crystal & symmetry & system & theory & remark & highest optical phonon frequency at Γ [cm^-1] \\
\hline
tetragonal PtV & P4/mmm, tetragonal & (001) in-plane biaxial strain of -1% & DFT (r2SCAN) & without LO-TO splitting & 234 \\
monoclinic IrO$_4$Tl$_4$ & C2/m, monoclinic & - & DFT (r2SCAN) & without LO-TO splitting & 692 \\